{"formula": "Rh", "sg": "No. 225", "case": "unsupported Ø 0.63 nm nanowire with [110] axial orientation, made, 6 atoms per repeat", "xc": "r2SCAN meta-GGA", "remark": "magnetic here, unlike the bulk, perhaps spuriously", "mean change in bond length on relaxing from the ideal cut [%]": -2.6, "largest distance between nuclei across the wire [Å]": 5.5}
{"formula": "(111)-oriented CoSi₂ with a bare surface ending in the atomic planes Si, Co, Si", "case": "C atom (bonded to H, 2 C and Mg; one of 3 alike) of intact adsorbed MgCp2, coverage 0.91 per nm²", "xc": "r²SCAN ΔSCF on r²SCAN+rVV10 geometries", "remark": "not checked against measurements; partly dissociated, with a bond stretched by over 18%", "core-level C 1s binding-energy shift (relative to C bonded to H, 2 C and Mg in gaseous MgCp2, after adding the adsorbate-free surface's work function) [eV]": -0.11, "initial-state part of the C 1s shift (relative to C bonded to H, 2 C and Mg in gaseous MgCp2, after adding the adsorbate-free surface's work function) [eV]": 2.08, "final-state (screening) part of the C 1s shift (relative to C bonded to H, 2 C and Mg in gaseous MgCp2, after adding the adsorbate-free surface's work function) [eV]": -2.19}
{"formula": "rutile GeO₂", "sg": "No. 136", "case": "Al_Ge center, charge -1", "xc": "HSE06 hybrid DFT", "distance from Al to O (the 4 nearest O) [Å]": 1.89, "stretching force constant between Al and O (the 4 nearest O) [eV/Å²]": 4.9, "distance from Al to O (the 5th to 6th nearest O) [Å]": 1.92, "stretching force constant between Al and O (the 5th to 6th nearest O) [eV/Å²]": 2.8}
{"formula": "amorphous GaZnO_x (Ga/Zn = 5/1)", "case": "O vacancy holding one H (charge 0; as H on metal; the missing O was bonded to 2 Ga and 1 Zn; nearest metals Ga at 1.6 Å, Ga at 1.8 Å, Zn at 2.2 Å, Ga at 2.9 Å and Ga at 3.1 Å)", "xc": "r2SCAN meta-GGA", "remark": "not checked against measurements; a learned potential made the glass; it may ionize in a larger cell; this form is never the stable one in HSE06", "standard deviation of the whole ESR pattern from In, Ga and H hyperfine splittings [mT]": 121.3, "standard deviation of the whole ESR pattern from In, Ga and H hyperfine splittings (without the nucleus that adds most) [mT]": 11.1, "participation ratio of the spin (as a share of a cell of about 170 atoms)": 0.030}